DFT results

[PBE0-D3(BJ)//ωB97X-D3(BJ)] the gas-phase dissociative electron attachment e⁻ + InHFCl → InFCl⁻ + H (remark: not checked against measurements): thermochemical onset at 0 K = -0.41 eV
[rev-vdW-DF2//r2SCAN+rVV10] crystalline LiF [Fm-3m], etch reaction LiF(s) + NH3(g) → LiF(NH3)(g) (remark: only r2SCAN+rVV10 has a lab check's verdict): overall energy of reaction per atom etched = 1.88 eV
[RPBE//rev-vdW-DF2] tungsten silicide (WSi2) [I4/mmm], (103) face, axes: 3.2 × 3.2 × 7.9 Å (remark: not checked against measurements): surface energy σ = 2.2 J/m2
[r2SCAN+rVV10] Si-terminated fluorite CoSi2(111) / one sheet of h-BN / Si-terminated fluorite CoSi2(111) junction, listed from the bottom up, matched at 4:9:4 surface cells, close-packed rows parallel, the two leads twinned, taking the sheet's zigzag rows (remark: an idealized interface): area-normalized net Bader charge of the bottom CoSi2 slab = 0.0 e/nm², net Bader charge per area of the h-BN = -0.1 e/nm², upper-CoSi2 net Bader charge per unit area = 0.0 e/nm²